Simulation summary

| Crystal | Case | Method | Remark | ε(+2/0) − E<sub>VBM</sub>, 4H-SiC [eV] |
|---|---|---|---|---|
| an O vacancy with added H and F near the interface of nitrided SiO2 on the polar faces of 4H-SiC | 0.9 Å into the amorphous SiO2 from interface 1, the Si face, (0001), of 4H-SiC against nitrided SiO2 | HSE | one site in one model; this method missed its lab check | 0.61 |